Calculated properties

Calculations on SbB₃O₆ in C2 with r2SCAN yield a vibrational entropy at 50 K of 10 J/(mol K).

Calculations on Pt(SO₄)₂ in C2/m with r2SCAN+rVV10 yield a vibrational entropy at 50 K of 20 J/(mol K).

With r2SCAN, we obtain for Li₃Zn₂SbO₆ in C2/m a vibrational entropy at 50 K of 11 J/(mol K).